First-principles data

- YTiSi₂O₇ (space group C2): GW (G₀W₀@r2SCAN) computed gap between filled and empty levels 3.414 eV
- TiTaNb₂C₃ (space group R3m), point defect Ta_Ti[0], 28-atom supercell: r²SCAN mean outward shift of the defect site's first shell of neighbours 0.010 Å, largest shift of a host atom 0.025 Å
- Ni₄CuRhAl₈ (space group Cmmm): GGA-PBEsol formation energy -0.17 eV per atom
- Fe5Co3B8 (space group Cm): r²SCAN (remark: doubtful) magnetic moment 0.38 μB per atom
- AgNCO (space group P2₁/m), point defect S_O, substitution level 1/8: r2SCAN+D3(BJ) (remark: doubtful) lattice constant a 3.950 Å
- La₃Pd (space group Pnma): GGA-PBEsol density of states within about 0.4 eV of the Fermi level 1.254 states/eV per atom, shear modulus (Hill average) 15.69 GPa, Young's modulus (Hill average) 41.45 GPa, Poisson's ratio (Hill average) 0.321, longitudinal speed of sound in a polycrystal 2.876 km/s, transverse speed of sound in a polycrystal 1.476 km/s
- CoTeS (space group P3m1), sheet, 4 layers: LDA (remark: doubtful) work function 4.71 eV
- In₆NP₄As (space group R3): GGA-PBEsol computed band gap 0.00 eV
- Ti₈Al₇Ge (space group Immm), dopants close together: SOGGA density of states within about 0.4 eV of the Fermi level 0.845 states/eV per atom
- Hf₂PtNiSi₂ (11-20) surface (space group R3m), 4.2 Å slab: HSE06 computed smallest direct gap 0.490 eV
- Pt₈Te (001) surface (space group I4/mmm), 5.9 Å slab: mBEEF (remark: doubtful: it includes the strain energy of another functional's geometry) surface energy 1.57 J/m²
- Ni₂Co₄PdPt (space group Pm): PBEsol+DMFT largest lasting moment of a d shell in the paramagnet 1.119 μB, largest instantaneous moment of a d shell 1.739 μB, mass enhancement of the quasiparticles 2.465
- Na₅HCl₄ (100) surface (space group I4/mmm), 7.8 Å slab: r²SCAN electron affinity 1.38 eV
- 2H-MoS₂ (space group P6₃/mmc), point defect Li_Mo, substitution level 1/8: PBEsol+SOC (remark: doubtful) net spin moment of the cell 0.313 μB, largest spin moment on one atom 0.072 μB, largest orbital moment on one atom, in size 0.017 μB
- Hg₅ZnSeTe₅ (space group P1), point defect As_Te (site 4 of 5), substitution level 1/15: r²SCAN lattice constant a 4.498 Å, lattice constant b 9.037 Å, lattice constant c 10.18 Å, mean distance from the doped site to its 4 nearest neighbours 2.526 Å, change in volume per atom -1.522 %
- Sc₅P₄Se (space group I4/m): GGA-PBEsol computed band gap 0.00 eV
- IrRh₃ (111) surface (space group Pm-3m), 8.8 Å slab: r2SCAN+SOC surface energy 2.31 J/m²
- Nb₄NiInC₂ (11-20) surface (space group P-6m2), 7.8 Å slab: r²SCAN mean distance to the nearest neighbour 2.268 Å, distance between the film's outermost nuclei 6.375 Å, shortest distance between two atoms 2.054 Å
- Nb₃Al₂ (100) surface (space group P4/mbm), 17.4 Å slab: r2SCAN+SOC work function 4.19 eV
- β-AgGaO₂: r²SCAN formation energy -1.33 eV per atom
- Zr₃Ti₂NbN₆ (space group P3m1), vanadium dopant on a Nb site, substitution level 1/4: HSE06 (remark: doubtful: the cells may differ in a second way, such as a distortion that only some of them made, so their differences needn't come from the stated change) substitution energy -0.59 eV
- MnCo4Ni8 (space group C2/m), (100) surface, 7.8 Å film: GGA-PBEsol work function 4.57 eV
- WRu₃Al₂ (space group P4/mmm): HSE06 density of states within about 0.2 eV of the Fermi level 0.315 states/eV per atom
- HfTiSe₃Te (space group P3m1), point defect Bi_Te, substitution level 1/4: r2SCAN+D3(BJ) substitution energy 1.45 eV
- CaFAt, 2D slab: HISS electron affinity 2.09 eV
- BaPd₂SnSb (010) surface (space group P2₁/m), 7.0 Å slab: HSE06 computed band gap 0.00 eV
- V₂Pt (101) surface (space group I4/mmm), 12.9 Å slab: HSE12 computed band gap 0.00 eV
- AlBP₂ (space group Pmn2₁): r²SCAN formation energy -0.36 eV per atom
- Sc2HfPd3Ge3 (space group Amm2), neutral Ge-on-Sc antisite, 36-atom cell, from the pure elements: HSE06 (remark: doubtful: it includes the strain energy of another functional's geometry) formation energy 3.51 eV
- CsRbBi₂S₄ (space group C2): mBEEF electron effective mass 0.62 electron masses
- Fe3Ir (space group R-3m), (0001) surface, 5.1 Å film: HSE06 density of states within about 0.2 eV of the Fermi level 0.414 states/eV per atom, spin polarisation near the Fermi level -17.03 %, largest spin moment on one atom 3.256 μB
- Zr3GaO (space group Cmcm), (100) surface, 3.5 Å film: HSE06 computed band gap 0.00 eV